Simulation summary

Ba(N3)Cl (P2_1/m)
functional: r2SCAN
elastic modulus c44: 23.0 GPa
elastic modulus c55: 14.7 GPa
elastic modulus c66: 23.3 GPa
elastic modulus c15: -5.1 GPa
elastic modulus c25: 1.8 GPa
elastic modulus c35: -3.3 GPa

TaFeRhPt (Pmmm)
functional: r2SCAN
elastic modulus c11: 342 GPa
elastic modulus c12: 175 GPa
elastic modulus c13: 200 GPa
elastic modulus c22: 426 GPa
elastic modulus c23: 175 GPa
elastic modulus c33: 357 GPa